Calculated properties

crystal, symmetry, system, functional, result, experiment
Sb1 Sn1 Ti6, Pm3̄, "wavelength: 633, thickness: 10", DFT (PBEsol), ⟨σ_abs⟩/V over the 400–700 nm band for a small sphere in H₂O 16.9 μm² per μm³; ⟨σ_abs⟩/V over the 700–1350 nm band for a small sphere in H₂O 5.1 μm² per μm³; imaginary part of the interband dielectric function averaged over 800–2500 nm 39.9, -
alpha-Fe2O3, R-3c, -, r2SCAN+U, magnetization M 0.00 μ_B/atom, "saturation moment per atom = 0.002 μB (α (hematite), in a saturating field, along perpendicular to [111], weak ferromagnetic moment of canted antiferromagnet)"